Calculated properties

We ran PBE0@PBE on beta-Si3N4 in P63/m and found that its calculated energy gap is 6.41 eV. Measurements on Si3N4 (amorphous) find a band gap of 5.0 eV (298 K).